formula	space group	case	theory	remark	electron affinity [eV]
francium lutetium selenide FrLuSe2	-	thin film exposing the (11-20) face, approximately 8 Å thick, indexed in the ordered unit cell, with Cs on the outermost Fr sites	BEEF-vdW	-	2.44
lanthanum palladium nickel antimonide La2PdNiSb2	P-6m2, #187	(11-20) slab, 9.0-Å-thick slab	DFT-PBEsol	-	3.67
Pb3SnS4	C2/m	(010) surface, 8.3 Å film	HSE03	-	3.17
CaZnAsCl	R-3m, #166	2D sheet, 2 layers thick	rVV10	-	4.23
Ge2STe	-	2D sheet	DFT (LDA)	doubtful	3.82
Zn2Ge3O8	-	(100) film, about 10 Å thick (on the ordered crystal's own axes)	vdW-DF3-opt2	-	4.35
GaInAs2	Pmc21	(110) surface, 7.2 Å film	DFT-PBEsol	-	4.02
PbO	P212121	(010) surface, 8.2 Å film	GAM	-	2.20
CsAgS3	C2/c	(110) surface, 10.3 Å film	SCAN+rVV10	doubtful: a label or description may not fit the structure that was computed	3.12
UCu2P2	P-3m1	(11-20) surface, 5.8 Å film	DFT-HSE06	doubtful	3.57
(010)-oriented lanthanum sesquiselenide surface	P21/m, #11	10.6-Å-thick slab	DFT-HSE06	-	3.99
InGeS3	C2/m, #12	2D sheet, 1L	PBEsol+D3(BJ)	-	4.56
(110)-oriented CuAsO4 surface	I41md, #109	6.7-Å-thick slab	DFT-PBEsol	-	7.37
(001)-oriented potassium uranate surface	I4/mmm, #139	19.8-Å-thick slab	DFT-r2SCAN	-	1.99
BaCaZnAs2	Cmc21	(110) surface, 8.4 Å film	DFT-HSE06	-	1.70
In3GaTe2Se2	Pm, #6	2D sheet, 1L	r2SCAN+D3(BJ)	doubtful	4.32
(110)-oriented InGaNAs surface	Pmc21, #26	13.2-Å-thick slab	N12	-	4.35
palladium selenide Pd2Se3	Cmcm, #63	2D sheet, 2 layers thick	revTPSS	-	4.42
strontium chromium fluoride SrCrF6	R-3m, #166	(11-20) slab, 3.6-Å-thick slab	DFT-HSE06	doubtful: this k-mesh is coarse for a metal	6.38
(100)-oriented Li2BaSiTe4 surface	I-42m, #121	3.7-Å-thick slab	DFT (LDA)	-	3.93
gold thallium sulfide AuTlS2	P4/mbm, #127	(100) slab, 7.4-Å-thick slab	DFT-r2SCAN	-	4.86
MgZn3O4	P21/m	(010) surface, 6.0 Å film	DFT-r2SCAN	-	4.16
SbSeCl	-	substitutional S on the Se site in a sheet, 1 in every 10 substituted	DFT-r2SCAN	-	4.73
hafnium tin selenide Hf2SnSe6	C2/m, #12	2D sheet, 1L	optB86b-vdW	-	5.46